Al(C<sub>2</sub>H<sub>5</sub>)<sub>3</sub>Cl* → Al(C<sub>2</sub>H<sub>5</sub>)<sub>3</sub>* + Cl* on Al/Ir-terminated IrAl(110) was studied in harmonic transition-state theory on rev-vdW-DF2 (remark: this method missed its lab check on barriers; a bond is so stretched that an adsorbate may be little more than its pieces), where its log10 of the forward rate constant in s⁻¹ (200 °C) equals 10.0, its log10 of the forward rate constant in s⁻¹ (300 °C) equals 10.4, its log10 of the forward rate constant in s⁻¹ (400 °C) equals 10.7 and its log10 of the backward rate constant in s⁻¹ (300 °C, per site at unit coverages) equals 6.5.
Within RPBE, a single Cu adatom at a B-type step on Cu(111) with Ti in every other edge site (remark: the same calculation in r2SCAN+rVV10 missed its lab check on metal adatoms; the slab's magnetism may be an artefact; the added element's arrangement is assumed) is found to have an adsorption energy at the step's foot, from the free atom (negative if bound) of -2.930 eV.
A Zn atom (bonded to 4 O; 3.62 Å from the defect) at an O vacancy (charge 0; the missing O was bonded to 1 In, 1 Ga and 1 Zn; nearest metals In at 1.4 Å, Ga at 1.4 Å, Zn at 2.6 Å, Zn at 3.4 Å and Zn at 3.5 Å) in amorphous InGaZnO<sub>4</sub> with a low mass density of 5.24 g cm⁻³ was studied in r²SCAN (remark: not checked against measurements; a learned potential made the glass; with the core hole its sign may differ), where its initial-state Zn 1s binding-energy shift (relative to its element's mean in the defect-free film) equals 0.18 eV and its initial-state Zn 1s binding-energy shift (relative to the same atom without the defect) equals 0.31 eV.
Within r2SCAN+rVV10 + SOC, Ru substitutional at the Mo site of freestanding single-layer 2H-MoS<sub>2</sub> (remark: such values missed their lab check) is found to have a transition level above valence band (0/-1) of 1.80 eV, a transition level below conduction band (0/-1) of -0.07 eV and a transition level relative to the vacuum level (0/-1) of -4.33 eV.
An interstitial Cu atom (Cu<sub>i</sub>) in α-Al<sub>2</sub>O<sub>3</sub> (charge state +1) was studied in HSE, where its distance from Cu to O (the 6 nearest O) equals 2.06 Å, its stretching force constant between Cu and O (the 6 nearest O) equals 5.2 eV/Å², its distance from Cu to Al (the 2 nearest Al) equals 2.18 Å and its stretching force constant between Cu and Al (the 2 nearest Al) equals 8.7 eV/Å².
the gas-phase dissociation InH3(OH2)⁺ (in loosely held pieces) → InH2(OH2) + H⁺ was studied in ωB97M-V//ωB97X-D3(BJ) (remark: not checked against measurements), where its dissociation energy at 0 K equals 7.73 eV.
the acid dissociation equilibrium C<sub>3</sub>H<sub>7</sub>NO<sub>2</sub> ⇌ H⁺ + C<sub>3</sub>H<sub>6</sub>NO<sub>2</sub>⁻ in aqueous solution (ligand, in any protonation state: L-alaninate) was studied in ωB97M-V/SMD//B3LYP-D4 with no outer waters and a literature proton hydration energy (remark: this method missed its lab check; the method's mean absolute error on like measurements is 3.0 log units), where its pKa at 25 °C equals 9.4 and its standard Gibbs energy of reaction at 25 °C equals 53.6 kJ/mol.
Within ωB97M-V//ωB97X-D3(BJ), the gas-phase dissociation AlMe(OtBu)⁺ → Al(OtBu)⁺ + CH3 (remark: not checked against measurements) is found to have a dissociation energy at 0 K of 3.78 eV.
Within HISS, a vacancy–Be defect pair (V<sub>Al</sub>–Be<sub>Al</sub>) in wurtzite AlN [P6<sub>3</sub>mc, #186] (total magnetic moment 1 μB for q = -1 and 0 μB for q = -2) (remark: the spin is unsure; may be a broken-symmetry spin state; the pair isn't bound at some charges; such values missed their lab check) is found to have an emission width at 0 K (electron capture at charge -1) of 0.60 eV and an emission width at 0 K (hole capture at charge -2) of 0.56 eV.
the gas-phase reaction SiH(CH<sub>3</sub>)<sub>3</sub> + HI → SiI(CH<sub>3</sub>)<sub>3</sub> + H<sub>2</sub> was studied in ωB97M-V//ωB97X-D3(BJ), where its reaction enthalpy at 298 K equals -86.0 kJ/mol, its Gibbs energy of reaction at 100 °C and 1 bar equals -76.1 kJ/mol, its Gibbs energy of reaction at 200 °C and 1 bar equals -73.8 kJ/mol, its Gibbs energy of reaction at 300 °C and 1 bar equals -71.7 kJ/mol and its Gibbs energy of reaction at 400 °C and 1 bar equals -69.9 kJ/mol.
Within PBE0-D3(BJ)//ωB97X-D3(BJ), the gas-phase dissociative ionization e⁻ + TiF4(PMe3) → TiF4⁺ + PMe3 + 2 e⁻ (remark: not checked against measurements) is found to have a thermochemical threshold energy at 0 K of 15.03 eV.
a 5-atom Mo cluster on TiN(111), with a full layer of O in the places of the next N, and H on one O in three (minimum-energy piled-up or vertical arrangement) was studied in r2SCAN+rVV10 (remark: an idealized termination), where its shortest Mo-Mo distance within the cluster equals 2.29 Å, its shortest distance to a surface O atom equals 2.10 Å, its net Bader charge on the cluster equals 1.50 e, its net Hirshfeld spin moment on the cluster equals 0.1 μB and its adhesion energy against the free cluster frozen in this shape (positive if bound) equals 4.84 eV.
In at the Cd position (In<sub>Cd</sub>) in wurtzite CdSe [P6<sub>3</sub>mc, #186] was studied in DD-RSH-CAM + a hydrogenic model with r2SCAN's band mass (remark: spin-orbit coupling matters here, and is left out; this method missed its lab check), where its transition level above valence band (+1/0) equals 2.09 eV and its transition level below conduction band (+1/0) equals 0.02 eV.
Within r2SCAN+rVV10, one Ir atom on free-standing monolayer 1T-SnS2 with one S vacancy in the upper face (where it lands from above) is found to have a net spin moment of 1 μB.
Within r²SCAN, B bound to the Si vacancy in Ni3 Si1 [Pm-3m, #221] (B adjacent to 12 Ni) is found to have a Bader charge of B of -0.13 e and a Bader volume of B of 8.8 Å³.
Within rev-vdW-DF2//r2SCAN+rVV10, the etch step (*O)3Si(NH2) + H2O(g) → (*O)2Si(NH2)(OH) + *OH (H2O breaking the Si-O back bond) on hydroxylated α-cristobalite SiO<sub>2</sub>(101) (4.9 OH/nm², single silanols) (simulation cell of 1.63 nm²) (remark: r2SCAN+rVV10 missed its lab check on barriers) is found to have an activation barrier (from the adsorbed state) of 1.53 eV, a transition-state energy (relative to the separated reactants) of 1.00 eV and a reverse barrier of 0.39 eV.